DFT results

Calculations on NbW2O8 (space group Amm2) with PET-OMat-S (machine-learned potential) (remark: doubtful: the cell and its end members may not have kept one structure) yield an energy of mixing from W3O8 and Nb3O8 in the Cmmm structure of -70.72 meV/atom.